Computed values

When Lu4N3 (lutetium nitride) in I4/mmm is calculated with r2SCAN, the electronic DOS in a window of about ±0.2 eV centered on the Fermi energy is 0.276 states/eV per atom. When Mo4B2SnGe in P-6m2 is calculated with SCAN, the mean atomic volume is 14.1 Å³ per atom.